DFT results

With transition-state theory on HSE06-D3(BJ)//r²SCAN+rVV10, we obtain for the reaction N-H* + HfCp(NMe2)3 → N-Hf(C5H5)(NMe2)2* + HNMe2 (HfCp(NMe2)3 = (cyclopentadienyl)tris(dimethylamido)hafnium) on a-Si3N4 with 4.3 NH2/nm² and 4.3 NH/nm² (1.16 nm² supercell, gas pressure 10 Pa) (remark: r2SCAN+rVV10 missed its lab check on sticking probabilities; a lower, reacted state exists; its edge-sharing tetrahedra may be unusually reactive; one patch of a glass that a learned potential made; the slab has a lower form) an Arrhenius activation energy of the surface reaction starting from the adsorbed state at 250 °C of 0.53 eV, a log10 of the surface reaction rate constant relative to the adsorbed state, k in s⁻¹, T = 250 °C of 6.0, a log10 of the rate constant of the reverse reaction in s⁻¹ at 250 °C of 9.6 and a log10 of the reaction probability per impingement at T = 250 °C of -2.6.
Calculations on the reaction C2H5S* → C2H5* + S* at a full inhibitor layer of diethyl disulfide (bound by Et2S2 → 2 C2H5S*; 2.5 per nm²) on clean Ru(0001) (supercell area of 1.57 nm²) with transition-state theory on r²SCAN+rVV10 (remark: this method missed its lab check on layers' densities and losses; the loss may only thin the layer; the product can fall back, so it assumes a further step that takes 1 s; the products may lie far above their lowest places; with estimated vibrations) yield a lg(r_net / s⁻¹) per site, competing pathways excluded, T = 150 °C of -0.4, a lg(r_net / s⁻¹) per site, competing pathways excluded, T = 250 °C of -0.4, a lg(r_net / s⁻¹) per site, competing pathways excluded, T = 350 °C of -0.4 and a lg(r_net / s⁻¹) per site, competing pathways excluded, T = 450 °C of -0.4.
Calculations on the reaction Mo(CO)6 → Mo(CO)5* + CO* at a full inhibitor layer of pyrrole (bound by pyrrole → C4H4N* + ½ H2; 3.9 per nm²) on clean TiN(100) surface (supercell area of 1.78 nm²) with rev-vdW-DF2//r²SCAN+rVV10 (remark: not checked against measurements; from a constrained structure, not a true saddle; the inhibitors move aside, over an unknown barrier) yield a transition-state energy referenced to the reactants at infinite separation of 1.95 eV, an activation barrier from the adsorbed state of 2.28 eV and a transition-state energy difference between the inhibited and uninhibited surfaces (inhibited − uninhibited, each at its best site) of 2.52 eV.
Calculations on bis(ethylcyclopentadienyl)ruthenium adsorbed on a full inhibitor layer of butanethiol (bound by BuSH → C4H9S* + H*; 4.4 per nm²) on clean NiSi(010) facet (space group No. 62 in the Pnma setting, shortest lattice vector b) (1.13 nm² supercell, gas pressure 10 Pa) with transition-state theory on rev-vdW-DF2//r²SCAN+rVV10 (remark: not checked against measurements; the slab has a lower form; with estimated vibrations) yield a log10 θ_eq of the intact molecule at 250 °C, neglecting reactions of -8.4.